DFT results

compound & space group & case & theory & remark & result \\
\hline
beta-silicon nitride & - & Pt_Si, charge +1, spin 1/2, about Cs symmetry, nucleus: Si with 4 N at 1.72 to 1.73 Å, 3.15 Å from the atom with the most spin, mean of 2 alike & DD-PBE0 on HSE06 geometries & - & Voronoi atomic spin population ρ 0.007 electrons \\
low quartz (silicon dioxide) & - & F_O–P_Si, charge -1, spin 1/2, about C1 symmetry, nucleus: Si with 3 O at 1.67 to 1.71 Å, 1 F at 1.69 Å and 1 P at 2.47 Å, 2.47 Å from the atom with the most spin & HSE06 hybrid DFT & this charge is never the stable one & Voronoi atomic spin population ρ 0.254 electrons; local s-channel spin population (PAW-sphere projection) 0.056 electrons; local p-channel spin population (PAW-sphere projection) 0.068 electrons; atomic d spin population ρ_d (PAW sphere) 0.018 electrons \\
silicon & - & Feᵢ–Hᵢ, charge +2, spin 3/2, about Cs symmetry, nucleus: Si with 4 Si at 2.35 to 2.41 Å and 1 Fe at 2.77 Å, 2.77 Å from the atom with the most spin, mean of 2 alike & PBEsol on HSE06 geometries & - & Voronoi atomic spin population ρ -0.001 electrons \\
monoclinic hafnium dioxide & P2₁/c, #14 & Co_Hf, charge +1, spin 1, about C1 symmetry, nucleus: Co with 6 O at 1.83 to 2.06 Å, part of the defect and with the most spin & HSE06 hybrid DFT & a lower, rearranged state exists; the ground state is unsure & Voronoi atomic spin population ρ 1.248 electrons; local s-channel spin population (PAW-sphere projection) 0.007 electrons; local p-channel spin population (PAW-sphere projection) 0.012 electrons; atomic d spin population ρ_d (PAW sphere) 1.215 electrons \\
Si2N2O & Cmc21 & Zn on Si's site, charge 0, spin 1, about C1 symmetry, nucleus: Si with 1 O at 1.61 Å and 3 N at 1.71 to 1.74 Å, 1.74 Å from the atom with the most spin & HSE06 hybrid DFT & - & Voronoi atomic spin population ρ 0.002 electrons; local s-channel spin population (PAW-sphere projection) -0.003 electrons; local p-channel spin population (PAW-sphere projection) -0.008 electrons; atomic d spin population ρ_d (PAW sphere) 0.006 electrons \\
aluminum nitride & - & v_N, charge -2, spin 1/2, about Cs symmetry, nucleus: Al with 3 N at 1.95 to 1.96 Å, 2.69 Å from the atom with the most spin, mean of 2 alike & r2SCAN on HSE06 geometries & - & Voronoi atomic spin population ρ 0.160 electrons \\
zinc blende SiGe & - & P_Si–Hᵢ, an ordered alloy, charge +1, spin 1/2, about C3v symmetry, nucleus: Si with 4 Ge at 2.36 to 2.40 Å, 2.36 Å from the atom with the most spin, mean of 3 alike & r2SCAN on HSE06 geometries & this charge is never the stable one & Voronoi atomic spin population ρ 0.015 electrons \\
4H-silicon carbide & P6₃mc, #186 & B_C–O_C, 4H polytype, charge 0, spin 1/2, on the hexagonal site of C and the quasi-cubic site of C, about Cs symmetry, nucleus: Si with 4 C at 1.86 to 1.90 Å, 3.09 Å from the atom with the most spin, mean of 2 alike & r2SCAN on HSE06 geometries & - & Voronoi atomic spin population ρ 0.010 electrons \\
C & Fd-3m & vacancy of C next to a vacancy of C, charge +1, spin 1/2, about Cs symmetry, nucleus: C with 3 C at 1.49 to 1.51 Å, 3.1 Å from the atom with the most spin & r2SCAN on HSE06 geometries & may be spin-contaminated & Voronoi atomic spin population ρ -0.313 electrons \\